amorphous indium-zinc oxide (1:3 In:Zn), O atom (bonded to 2 In and 2 Zn; 2.71 Å from the defect) at an O vacancy holding two H (charge 0; as two H on metals; the missing O was bonded to 2 In and 2 Zn; nearest metals Zn at 1.9 Å, Zn at 2.3 Å, In at 2.4 Å, In at 2.6 Å and Zn at 2.7 Å) | r²SCAN (remark: not checked against measurements; a learned potential made the glass; includes a lasting rearrangement of the glass; with the core hole its sign may differ) | O 1s binding energy shift without final-state effects, relative to the O average in the defect-free film -0.17 eV | initial-state contribution to the O 1s binding energy shift, referenced to the same atom with no defect present 0.13 eV
a-InGaZnO4, O atom (of a hydroxyl; neighbours Zn at 2.08 Å (which has 4 O), Ga at 2.13 Å (5 O), In at 2.18 Å (5 O); H at 0.974 Å; 0.97 Å from the defect) at interstitial H (charge +1; as a hydroxyl; nearest metals Zn at 2.5 Å, Ga at 2.5 Å, In at 2.6 Å, In at 3.4 Å and In at 3.4 Å) | r²SCAN (remark: not checked against measurements; a learned potential made the glass; without the cell's charged background, about 0.2 eV higher per unit of positive charge; with the core hole its sign may differ) | O 1s binding energy shift without final-state effects, relative to the O average in the defect-free film 0.85 eV | initial-state contribution to the O 1s binding energy shift, referenced to the same atom with no defect present 1.88 eV
a-In–Ga–Zn–O with cation ratio In:Ga:Zn = 2:3:1, O atom (bonded to 1 In, 1 Ga and 2 Zn; 3.14 Å from the defect) at interstitial H (charge -1; as H on metal; nearest metals Zn at 1.6 Å, Ga at 2.6 Å, Ga at 2.7 Å, Ga at 3.1 Å and Ga at 3.1 Å) | r²SCAN (remark: not checked against measurements; a learned potential made the glass; usually not the lowest form at this charge; without the cell's charged background, about 0.2 eV higher per unit of positive charge; with the core hole its sign may differ) | O 1s binding energy shift without final-state effects, relative to the O average in the defect-free film -0.14 eV | initial-state contribution to the O 1s binding energy shift, referenced to the same atom with no defect present 0.01 eV
a-In–Ga–Zn–O with cation ratio In:Ga:Zn = 1:1:2, O atom (bonded to 2 In and 2 Zn; 2.90 Å from the defect) at an O vacancy (charge 0; the missing O was bonded to 1 In, 1 Ga and 2 Zn; nearest metals Ga at 1.7 Å, Zn at 1.7 Å, In at 1.8 Å, Zn at 2.3 Å and In at 3.4 Å) | r²SCAN (remark: not checked against measurements; a learned potential made the glass; with the core hole its sign may differ) | O 1s binding energy shift without final-state effects, relative to the O average in the defect-free film -0.13 eV | initial-state contribution to the O 1s binding energy shift, referenced to the same atom with no defect present 0.17 eV